Simulation summary

I5In4Rb, (100)-oriented film, approx. thickness: 11 Å, orientation: {310} (parent cubic basis), substitution: Tl for outermost In by r2SCAN meta-GGA → E_vac − E_CBM 2.37 eV